{"compound": "amorphous InGaZnO4 cooled from the melt at 270 K/ps", "system": "Ga atom (bonded to 5 O; 2.61 Å from the defect) at interstitial H (charge +1; as a hydroxyl; nearest metals Ga at 2.5 Å, Ga at 2.6 Å, Ga at 2.7 Å, In at 2.8 Å and Zn at 2.8 Å)", "method": "LAK on r2SCAN geometries", "remark": "such values missed their lab check; a learned potential made the glass", "quadrupole coupling C_Q of ⁷¹Ga [MHz]": -33.2}